SrAgSb (space group P63/mmc) (temperature: 600, bands: hse06, carriers: electrons, doping: 19) was studied in AMSET without the carriers' screening of phonons (r2SCAN's bands fitted to HSE06's, with spin-orbit coupling), where its mobility of electrons at 600 K by AMSET equals 48 cm²/(V s), its mobility of electrons at 600 K by AMSET along the second-best axis equals 67 cm²/(V s), its share of polar phonons in the pure crystal's scattering of electrons at 600 K equals 93 %, its rate at which polar phonons scatter electrons in the pure crystal at 600 K equals 113.0 per ps, its mobility with 10¹⁹ electrons per cm³ at 600 K by AMSET equals 45 cm²/(V s) and its conductivity with 10¹⁹ electrons per cm³ at 600 K by AMSET equals 74 S/cm.

Within AMSET (r2SCAN's bands fitted to HSE06's, with spin-orbit coupling), barium aluminum niobate (space group Fm-3m) (temperature: 600, bands: hse06, carriers: electrons, doping: 21) is found to have a mobility of electrons at 600 K by AMSET of 4 cm²/(V s), a mobility of electrons at 600 K by AMSET along the second-best axis of 4 cm²/(V s), a share of polar phonons in the pure crystal's scattering of electrons at 600 K of 98 %, a rate at which polar phonons scatter electrons in the pure crystal at 600 K of 342.0 per ps, a mobility with 10²¹ electrons per cm³ at 600 K by AMSET of 14 cm²/(V s) and a conductivity with 10²¹ electrons per cm³ at 600 K by AMSET of 2232 S/cm.